When CH3C(ads) → CH2C(ads) + H(ads) on the Rh(111) surface is calculated with r²SCAN+rVV10//rev-vdW-DF2 (remark: not checked against measurements; the slab's lower magnetic state isn't used), the reaction energy (each species adsorbed separately) is 0.14 eV.
We ran RPBE//rev-vdW-DF2 on the reaction H2* + Cl* → HCl* + H* on Al/Co-terminated CoAl(110) (remark: not checked against measurements) and found that its reaction energy (each species adsorbed separately) is 0.42 eV.
We ran optB88-vdW//rev-vdW-DF2 on the reaction AlCl3I* → AlCl3* + I* on Al/Sc-terminated Al3Sc(111) (remark: this method puts whole depositions too far uphill) and found that its reaction energy (each species adsorbed separately) is -0.61 eV.
When the reaction Si(nPr)(OMe)3 → Si(nPr)(OMe)2* + OMe* (Si(nPr)(OMe)3 = trimethoxy(propyl)silane) on bare W(110) slab (in-plane cell area 1.13 nm²) is calculated with optB88-vdW//r²SCAN+rVV10 (remark: not checked against measurements), the reaction energy (from the separated reactants to the adsorbed products, with the surface annealed) is -2.72 eV.
When the reaction C6H9* + H2 → hexyne + H* at a full inhibitor layer of 3-hexyne (bound by hexyne → C6H9* + ½ H2; 3.3 per nm²) on bare Mo(110) (1.54 nm² cell) is calculated with rev-vdW-DF2//r²SCAN+rVV10 (remark: r2SCAN+rVV10 missed its lab check on layers' densities and losses; the reference surface relaxed to a lower form), the reaction energy (from the separated reactants to the adsorbed products) is -1.00 eV, the reaction energy (from the separated reactants to the separated products) is 1.67 eV and the desorption energy of the gaseous product is 2.67 eV.
We ran RPBE//rev-vdW-DF2 on the reaction CoH* + H* → Co* + H2* on Si-terminated CoSi2(111) (remark: this method puts whole depositions too far uphill) and found that its reaction energy (each species adsorbed separately) is 0.35 eV.
When *Si2H6 + *I → *SiH3SiH2 + *HI over Si-terminated HfSi(210) (cell axes b < c < a) is calculated with r²SCAN+rVV10//rev-vdW-DF2 (remark: not checked against measurements), the reaction energy (each species adsorbed separately) is 0.80 eV.
When the reaction Ru(dmbd)(CO)2* → Ru(CO)2* + dmbd* on Ru/Si-terminated CsCl-type RuSi(110) (dmbd: 2,3-dimethylbutadiene) is calculated with optB88-vdW//rev-vdW-DF2 (remark: this method puts whole depositions too far uphill), the reaction energy (each species adsorbed separately) is 0.14 eV.
When the reaction O-H* + HfCp2Me2 → O-Hf(C5H5)2Me* + CH4 (HfCp2Me2 = bis(cyclopentadienyl)dimethylhafnium) at a full inhibitor layer of acetic acid (bound by AcOH + OH* → C2H3O2* + H2O; 3.4 per nm²) on amorphous SiO2 with 4.1 OH per nm² (1.45 nm² cell) is calculated with r²SCAN+rVV10 (remark: not checked against measurements; a spectator ligand has slipped on or left its metal; one patch of a glass that a learned potential made; the slab has a lower form), the reaction energy (from the separated reactants to the adsorbed products) is -0.70 eV and the reaction energy (from the separated reactants to the separated products) is -0.54 eV.
We ran optB88-vdW//rev-vdW-DF2 on the reaction HCl* + O* → OH* + Cl* on Si-terminated tetragonal MoSi2(112) (remark: not checked against measurements) and found that its reaction energy (each species adsorbed separately) is -1.64 eV.
We ran optB88-vdW//r²SCAN+rVV10 on the reaction HfCl4 → HfCl3* + Cl* at a full inhibitor layer of HCOOH (bound by HCOOH → CHO2* + ½ H2; 7.6 per nm²), less one molecule per cell, on bare Ru(0001) slab (in-plane cell area 1.57 nm²) (remark: not checked against measurements; the inhibitors move aside, over an unknown barrier) and found that its reaction energy (from the separated reactants to the adsorbed products) is -0.60 eV.
We ran RPBE//rev-vdW-DF2 on the fragmentation SiH3SiH2SiH2(a) → SiH3SiH2(a) + SiH2(a) on (210)-oriented TiSi with silicon termination (axis convention b < c < a) (remark: not checked against measurements; an adsorbate has partly split) and found that its reaction energy (each species adsorbed separately) is -0.15 eV.
When the reaction SiN(CH3)2* → N(CH3)2* + Si* on Si-terminated IrSi(011) (axes b < a < c) is calculated with rev-vdW-DF2 (remark: not checked against measurements), the reaction energy (each species adsorbed separately) is 0.11 eV.
We ran PBE0-D3(BJ) on r²SCAN+rVV10 geometries on the reaction Al-O + HF → Al-F + H-O of one molecule with one Al-O bond in a-Al2O3 (search over bonds of this kind, lowest result) (remark: the same calculation in r2SCAN+rVV10 missed its lab check on reaction energies; a learned potential made the glass; the search is unsure in glasses with a metal; the attacked bond doesn't fully break) and found that its reaction energy (from the free gas and the empty glass, negative if favourable) is -1.41 eV.
When CH2CH* → CH2* + CH* on Cu(111) is calculated with RPBE//rev-vdW-DF2 (remark: not checked against measurements), the reaction energy (each species adsorbed separately) is 1.53 eV.
When the reaction N-H* + Ru(tmm)(CO)3 → N-Ru(CO)3(tmm·H)* (Ru(tmm)(CO)3 = tricarbonyl(trimethylenemethane)ruthenium) at a full inhibitor layer of butanoic acid (bound by nPrCOOH + NH2* → C4H7O2* + NH3; 4.3 per nm²) on amorphous Si3N4 with 4.3 NH2 and 4.3 NH per nm² (1.16 nm² cell) is calculated with optB88-vdW//r²SCAN+rVV10 (remark: not checked against measurements; its edge-sharing tetrahedra may be unusually reactive; one patch of a glass that a learned potential made; the slab has a lower form), the reaction energy (from the separated reactants to the adsorbed products) is 1.57 eV.